Computed values

According to DFT-PBE, ordered Sn₀.₄Si₀.₆C (P3m1, no. 156) has a hole effective mass (harmonic mean over directions) of 0.515 m0.
According to DFT-PBE, scandium niobate (I-4m2, no. 119) (remark: doubtful) has a hole effective mass (harmonic mean over directions) of 2.099 m0.
According to DFT-PBEsol, TiHfMgSrO₆ (Pmmm, no. 47) (remark: doubtful) has a hole effective mass (harmonic mean over directions) of 1.358 m0.
At the DFT-PBE level, ZnK₂S₂O₆ (R-3m, no. 166) shows a hole effective mass (harmonic mean over directions) of 6.458 m0.
At the DFT (LDA) level, AlGa₂Li₃O₆ (C2/m, no. 12) (remark: doubtful) shows a hole effective mass (harmonic mean over directions) of 1.148 m0.
According to PBE+D3(BJ), ordered InSe₀.₅S₀.₅ (Pm, no. 6) has a hole effective mass (harmonic mean over directions) of 0.175 m0.
According to DFT-r2SCAN, WCaPb₂O₆ (I4/m, no. 87) has a hole effective mass (harmonic mean over directions) of 0.772 m0.
At the vdW-DF level, SnPb₄S₄Se (I4mm, no. 107) shows a hole effective mass (harmonic mean over directions) of 0.215 m0.
According to GLLB-SC, an ultrathin sheet of ordered Hf₀.₇₅Zr₀.₂₅S₂ has a hole effective mass (harmonic mean over directions) of 0.305 m0.
At the rVV10 level, a sheet of Bi3SbSeTe5 (Cm) (2 layers) shows a hole effective mass (harmonic mean over directions) of 0.223 m0.
At the PBEsol+D3(BJ) level, an ultrathin sheet of 1T-tin diselenide (P-3m1, no. 164) (4 layers thick) shows a hole effective mass (harmonic mean over directions) of 0.413 m0.
According to TPSS, Cu₂CaO₂ (I4₁/amd, no. 141) has a hole effective mass (harmonic mean over directions) of 0.569 m0.
At the GLLB-SC level, an ultrathin sheet of α-mercuric iodide (P4₂/nmc, no. 137) (2 layers thick) shows a hole effective mass (harmonic mean over directions) of 0.794 m0.
According to DFT-PBEsol, ordered Mg₁.₅Zn₀.₅SO (Cmmm, no. 65) (remark: doubtful) has a hole effective mass (harmonic mean over directions) of 1.178 m0.
According to GLLB-SC, an ultrathin sheet of tungsten disulfide (P6₃/mmc, no. 194) (2 layers thick) has a hole effective mass (harmonic mean over directions) of 0.880 m0.
According to DFT-PBEsol, SnHfSi2O8 (P-1) has a hole effective mass (harmonic mean over directions) of 1.739 m0.
According to DFT-PBEsol, W₂AlCuO₈ (C2/c, no. 15) has a hole effective mass (harmonic mean over directions) of 2.454 m0.
According to DFT-PBEsol, an ultrathin sheet of ZnSiCl₆ has a hole effective mass (harmonic mean over directions) of 1.830 m0.
At the PW91 level, Zn₃CdMg₂O₆ (R3, no. 146) (remark: doubtful) shows a hole effective mass (harmonic mean over directions) of 0.658 m0.
At the RPBE+D3 level, ordered CdTe₀.₂₅S₀.₇₅ (P-43m, no. 215) shows a hole effective mass (harmonic mean over directions) of 0.260 m0 and an alloy formation enthalpy from the F-43m parent compounds CdTe and CdS of 28.30 meV per atom.
According to DFT-PBEsol, ordered Ge₀.₅Sn₂.₅N₄ (Pm, no. 6) (remark: doubtful: the gap is so narrow that the bands may be inverted) has a hole effective mass (harmonic mean over directions) of 2.143 m0.
At the PBE+D3(BJ) level, an ultrathin sheet of ordered Sn₀.₅Ge₀.₅S₀.₅Se₁.₅ (Cm, no. 8) (1-layer slab) shows a hole effective mass (harmonic mean over directions) of 0.367 m0.
According to DFT-PBEsol, In₂Ga₂BAlAs₆ (Cm, no. 8) (remark: doubtful: the gap is so narrow that the bands may be inverted) has a hole effective mass (harmonic mean over directions) of 0.061 m0.
According to rSCAN, CdIn2S4 (I-4) has a hole effective mass (harmonic mean over directions) of 0.500 m0. Experimentally, CdIn2S4 (Fd-3m) has a hole mass of 0.3 m_e.